DFT results

Si2N2O [Cmc21], Mn migration by the interstitial mechanism, path: the lowest for long-range travel along one line, charge +2 | DFT (r2SCAN) (remark: the supercell may bias an open shell's anisotropy; not checked against measurements) | slope of migration energy vs. tensile biaxial strain in the (001) plane: -115 meV/% | strain derivative of the migration barrier for uniaxial stress along [100] (tensile strain positive): 21 meV/%
diffusion of the Co vacancy in bulk CoSi2 | r²SCAN+rVV10 (remark: the same calculation in r2SCAN missed its lab check) | activation energy for migration: 2.66 eV
a free-standing (011) film of 8 cation layers cut from monoclinic (P21/c) ZrO2, with 1 × (3 O replaced by 2 N) on each face per 38 Å² cell | HSE06 on r²SCAN+rVV10 geometries (remark: not checked against measurements; the k-mesh can miss a band edge) | EA (bulk band edge, mean of both faces): 1.20 eV
clean Ru(0001), C atom (bonded to H, 2 C and Ru; one of 6 alike) of intact adsorbed RuCp2, adsorbate coverage of 0.99 per nm² | RPBE ΔSCF on r²SCAN+rVV10 geometries (remark: its lab check passed, but had no case like this; partly dissociated, with a bond stretched by over 18%; at best metastable, as a reacted form is lower) | C 1s binding energy (referenced to the Fermi level, calibrated to one measured line): 284.63 eV
clean Mo(110), reaction Mo(C6H6)2 → C12H11Mo* + H* (by C-H scission) at a full inhibitor layer of acetic acid (bound by AcOH → C2H3O* + O* + ½ H2; 3.9 per nm²), 1.54 nm² periodic slab, gas held at 10 Pa | transition-state theory on optB88-vdW//r²SCAN+rVV10 (remark: not checked against measurements; the top may be a constrained point on the way into the layer; with estimated vibrations) | Arrhenius activation energy referenced to the adsorbed state at 250 °C: 2.24 eV | log10 k_fwd (k_fwd in s⁻¹, adsorbed reactant) at 250 °C: -9.8 | common logarithm of the rate coefficient for the reverse process (per second) at 250 °C: 7.2
interstitial O in amorphous InGaZnO4 (cooled at 270 K/ps), charge -1, with O bonded to Zn at 1.96 Å, Ga at 1.98 Å | DFT (r2SCAN) (remark: a learned potential made the glass) | Bader charge q_Bader of that O: -0.89 e
amorphous SiO₂ with a surface OH concentration of 4.1 per nm², reaction O-SiH(NMe2)2* + H2O → O-SiH(NMe2)(OH)* + HNMe2 (co-reactant's ligand exchange; following O-H* + SiH(NMe2)3 → O-SiH(NMe2)2* + HNMe2; the grafted Si is bonded to one O of the surface), cell cross-section 1.45 nm² parallel to the surface | RPBE//r²SCAN+rVV10 (remark: not checked against measurements; one patch of a glass that a learned potential made) | adsorption energy prior to reaction, negative for binding: -0.10 eV | reaction energy with both reactants and products at infinite separation: -0.71 eV
rutile-phase TiO₂, (100) film at +0.5% biaxial strain, space group C2, the ideal rutile cell's axes, single domain at 0 K and fixed strain | DFT (PBEsol) (remark: the same calculation in r2SCAN+rVV10 missed its lab check; its symmetry isn't settled; undoped rutile TiO2 comes out much too soft) | ΔD/(ε_0 ΔE) normal to the film between E = ±1 MV/cm: 278 | through-thickness polarization induced by a 1 MV/cm field: 24.53 μC/cm² | electrostatic energy density stored at 1 MV/cm along the film normal: 10.33 J/cm³
oxygen vacancy in amorphous In–Zn–O (In:Zn = 5:1), E_F = E_C, 19 sampled sites capable of trapping electrons | HSE06 (relaxed in HSE06) (remark: a learned potential made the glass; not checked against measurements) | percentage of sites whose stable charge state is +2: 84 % | percentage of sites whose stable charge state is 0: 16 %
(0001) surface of β-Si₃N₄ bearing 6.0 NH₂ and 6.0 NH per square nanometer, gain peak (mostly the C-H stretch of CH3 bonded to N) in the infrared difference spectrum (after less before, reacting groups only, field normal to the surface, 20 cm-1 line width) of the step N-H* + Hf(NEtMe)4 → N-Hf(NEtMe)3* + HNEtMe, cell covering 1.5 square nanometres | r²SCAN+rVV10 (remark: not checked against measurements; the product may have lower forms) | ΔI_IR gained per cell (equal-height single line): 36 km/mol
Zr(NH₃)(OH)₂(H₂O)₅²⁺ (aq), trigonal dodecahedral, S = 0 | ωB97M-V/SMD//B3LYP-D4 with no outer waters | WBI(Zr–NH3): 0.40 | lowest Zr–OH Wiberg bond index: 0.85 | maximum Zr–OH Wiberg bond index: 0.87 | minimum zirconium–water Wiberg bond index: 0.27 | max. WBI(Zr–OH2): 0.33
the reaction RhF6(g) + 3 HCOOH(g) → Rh(s) + 3 CO2(g) + 6 HF(g) | rev-vdW-DF2 (remark: this method missed its lab check, putting depositions too far uphill) | ΔE_elec of reaction: -7.25 eV | free energy of reaction, ΔG_r, at 200 °C and a partial pressure of 1 bar for each gas: -10.59 eV | free energy of reaction, ΔG_r, at 300 °C and a partial pressure of 1 bar for each gas: -11.24 eV | free energy of reaction, ΔG_r, at 400 °C and a partial pressure of 1 bar for each gas: -11.90 eV
amorphous InGaZnO₄ capped with amorphous Al₂O₃, Ga atom (bonded to 5 O at 1.86 to 2.02 Å; 0.9 Å into the amorphous InGaZnO4 from the interface) in a stack | PBEsol ΔSCF on HSE06 geometries (remark: atoms' shifts narrowly missed their lab check; one small model of the interface) | Ga 2p chemical shift from the average binding energy in the bulk-like region of the amorphous InGaZnO₄: -0.18 eV | initial-state (IS) term of the Ga 2p core-level shift (CLS) with the mean line inside the amorphous InGaZnO₄ taken as zero: -0.38 eV | Ga 2p final-state shift vs. the mean BE inside the a-InGaZnO₄ layer: 0.20 eV
the gas-phase ion-pair formation e⁻ + SnEtCl3 → SnCl3⁻ + C2H5⁺ + e⁻ | PBE0-D3(BJ)//ωB97X-D3(BJ) (remark: not checked against measurements) | thermodynamic threshold (T = 0 K): 6.83 eV
e + SiFI₂ → I + SiFI+ + 2e (dissociative ionization, gas phase) | r²SCAN-D4//ωB97X-D3(BJ) (remark: not checked against measurements) | thermodynamic threshold (T = 0 K): 10.92 eV
clean Co(0001), surface Co atom (bonded to 9 Co, and to F of the adsorbate; 0.1 Å above the adsorbate-free surface's top heavy atom; one of 5 alike) beside the adsorbed product of the step MoF6 → MoF5* + F*, adsorbate coverage of 1.19 per nm² | r²SCAN on r²SCAN+rVV10 geometries (remark: the product may have lower forms) | Co Bader charge (ground state): 0.14 e | Bader charge on core-ionised Co, counting the hole's positive charge: 0.03 e | ground-state spin moment on the cobalt atom: 1.83 μ_B | local spin magnetic moment on Co in the core-hole state: 0.53 μ_B | range of initial-state Co 2p3/2 core-level shifts among like atoms (max − min): 0.07 eV
amorphous In-Ga-Zn oxide (In:Ga:Zn = 3:2:1), In atom (with a share of the trapped electrons; neighbours O at 2.10, 2.27, 2.30, 2.39 and 2.47 Å; nearest metal In at 2.89 Å; 2.82 Å from the defect) at interstitial H (charge -1; as a hydroxyl; nearest metals Ga at 2.3 Å, Zn at 2.5 Å, Ga at 2.6 Å, In at 2.8 Å and In at 2.8 Å) | HSE06 ΔSCF on r²SCAN geometries (remark: not checked against measurements; a learned potential made the glass; metals trap two of the electrons, and in HSE06 such forms are almost never as stable as charge +1; includes a lasting rearrangement of the glass; without the cell's charged background, about 0.2 eV higher per unit of positive charge) | ΔBE(In 3d) relative to the In mean in the defect-free film: -0.21 eV
4H-SiC, O interstitial paired with a substitutional P impurity at the C site, ground-state structure at each charge state q | DFT (r2SCAN) (remark: not checked against measurements) | relaxation volume ΔV_rel of the -1 charge state, Fermi energy at the valence band edge: 22.3 Å^3 | trace of the relaxation volume tensor for q = -1, E_F at the CBM: 21.9 Å^3 | dE_f/dε_∥ ((001) biaxial strain, tension positive, charge state -1, E_F = E_VBM): -529 meV/% | strain sensitivity of the defect formation energy under [100] uniaxial tensile stress, signed minimum over orientations (q = -1, Fermi level at VBM): -216 meV/% | upper limit over orientations of the formation energy vs. tensile strain slope, uniaxial stress along [100], charge -1, Fermi energy at the valence band edge: -203 meV/%
clean Cu(100), ordered monolayer of the carboxylic acid C11H5F17O2 (R-COOH → RCOO* + ½ H2, R = 1H,1H,2H,2H-perfluorodecyl), 2.25 molecules per square nanometre, with 1 in the computational cell | r²SCAN+rVV10 on rev-vdW-DF2 geometries (remark: this kind of calculation missed its lab check; such changes were mostly too negative) | work function difference (coated minus uncoated): 0.12 eV
gaseous FeO, name: iron monoxide | ωB97M-V without VV10//ωB97X-D3(BJ) (remark: not checked against measurements) | isotropic static electronic polarizability: 5.92 Å^3
monoclinic (P21/c) ZrO2 with Se on 6.25% of the anion sites, fully relaxed Zr₃₂O₆₀Se₄ supercell | DFT (r2SCAN) (remark: not checked against measurements) | shortest lattice parameter of the pseudocubic cell: 5.255 Å | intermediate pseudocubic lattice parameter: 5.288 Å | longest pseudocubic lattice parameter: 5.317 Å
amorphous In-Ga oxide (In:Ga = 1:1), O atom (bonded to 1 In and 2 Ga at 1.88 to 2.14 Å), defect-free, quenched sample 2 | LAK on r²SCAN geometries (remark: such values missed their lab check; a learned potential made the glass) | nuclear quadrupole coupling constant C_Q of ¹⁷O: 4.31 MHz
AlHBr₂ adsorbate on Al₃Ta(110), Al-terminated | optB88-vdW//rev-vdW-DF2 (remark: the same calculation in rev-vdW-DF2 missed its lab check) | adsorption energy (negative values indicate binding): -2.29 eV | formation energy w.r.t. Al(s) + HBr(g) + H₂(g): -4.17 eV
H_i defect in amorphous In-Ga-Zn oxide, cation ratio In:Ga:Zn = 1:1:2, sample #6, 162 atoms | HISS (remark: a learned potential made the glass; not checked against measurements) | level depth E_C − ε(+1/-1) with each charge at its own most stable site (charge -1 limited to the hydride form): -0.45 eV | E_C − ε(+1/-1) with each charge state at its lowest-energy site: -0.24 eV
amorphous In-Ga-Zn oxide (In:Ga:Zn = 4:2:3), Ga atom (bonded to 4 O; 2.96 Å from the defect) at interstitial H (charge +1; as a hydroxyl; nearest metals Zn at 2.4 Å, In at 2.5 Å, Zn at 2.6 Å, In at 2.7 Å and Ga at 3.0 Å) | DFT (r2SCAN) (remark: such values missed their lab check; a learned potential made the glass; the sign means little, as η is near 1) | ⁷¹Ga quadrupole coupling C_Q (eQV_zz/h): 12.7 MHz | EFG asymmetry parameter η: 0.93
alpha-Al₂O₃, Ni interstitial, using elemental reference phases for the atomic chemical potentials | r²SCAN with HSE06 band edges (remark: a lower state may be missing; not checked against measurements) | formation energy with the Fermi level at midgap: 5.25 eV | preferred defect charge q with the electron chemical potential at mid-gap: 2 e
aqueous cleavage of the Si-F bond of Si(OSiH3)2(OH)-F (a cluster model of fluorinated SiO2) by OH⁻, microsolvated by 3 extra waters, 1 mol/L etchant, associative route | ωB97M-V/C-PCM//B3LYP-D4 (remark: this method missed its lab check; the change with temperature is unreliable) | log10 of the reaction rate per bond in 1/s from the Eyring equation at 80 °C with 1 M etchant: 4.9
OH-terminated amorphous HfO₂ (6.7 OH nm⁻²), reaction HfCl4 → HfCl3* + Cl* at a full inhibitor layer of ethanethiol (bound by EtSH + OH* → C2H5S* + H2O; 3.3 per nm²), cell footprint 1.19 nm² | r²SCAN+rVV10 (remark: one patch of a glass that a learned potential made) | Hf–O distance of the forming or breaking bond in the activated complex: 2.14 Å | d_short(Cl-Hf) of the reacting pairs at the TS: 2.53 Å | d_long(Cl-Hf) of the reacting pairs at the TS: 3.07 Å
anatase TiO₂:W,N (1 W replacing Ti, 2 N replacing O, 8-formula-unit cell), most stable configuration found, fully relaxed cell, Cm symmetry, parent anatase axes a ≤ b | PBEsol on r²SCAN+rVV10 geometries (remark: this method missed its lab check) | a-axis high-frequency permittivity ε_∞: 7.04 | ε_∞ (E ∥ b): 7.57 | optical-frequency dielectric constant for E ∥ c: 6.64
intermediate in the aqueous cleavage of the Si-C bond of Si(OH)3-CH2SiH3 (a cluster model of SiC or SiCO) by NH2O⁻, 3 further explicit waters, etchant at 1 mol/L, associative path; at this point: adduct | B3LYP-D4/C-PCM | r(Si–C_leaving): 1.888 Å
the gas-phase dissociation CrO2Cl(NH2) → CrOCl(NH2) + O | ωB97M-V//ωB97X-D3(BJ) (remark: not checked against measurements; unsure, as CCSD(T) disagrees; the double hybrid and the other functionals disagree) | bond dissociation energy at 0 K: 3.91 eV
pristine (110) surface of NiAl, reaction HfCl4 → HfCl3* + Cl*, 0.92 nm² periodic slab, gas held at 10 Pa | transition-state theory on rev-vdW-DF2//r²SCAN+rVV10 (remark: this method missed its lab check on sticking probabilities; the product can fall back, so it assumes a further step that takes 1 s) | log10(net TOF / s⁻¹) at 150 °C, without competing reactions: -4.1 | log10(net TOF / s⁻¹) at 250 °C, without competing reactions: -3.8 | log10(net TOF / s⁻¹) at 350 °C, without competing reactions: -5.1 | log10(net TOF / s⁻¹) at 450 °C, without competing reactions: -6.1